Computed values

With DFT-PBE, we obtain for LiRh (space group P6̄m2, no. 187) a volume of 13.4 Å³/atom. Calculations on the (100) face of Li₂PbZnO₄ (space group I4̄, no. 82) with band alignment in G0W0 (on r2SCAN's bands) yield an ionisation energy by G0W0 of 8.73 eV and an electron affinity by G0W0 at the most stable face of 5.90 eV.